- a free-standing (101) film of 6 cation layers cut from polar orthorhombic (Pca21) ZrO2, polar axis c, with 3 H2O taken up on each face and 1 × (H⁺ taken off on the positive face and H⁺ added on the negative face) per 37 Å² cell: r2SCAN+rVV10 (remark: not checked against measurements) σ_surf along the 5.06 Å cell vector (tension-positive convention) -0.26 N/m, transverse surface stress (90° to the 5.06 Å cell axis, tensile > 0) -0.33 N/m, shear surface stress abs(f_12) (axis 1 along the 5.06 Å lattice vector) 0.72 N/m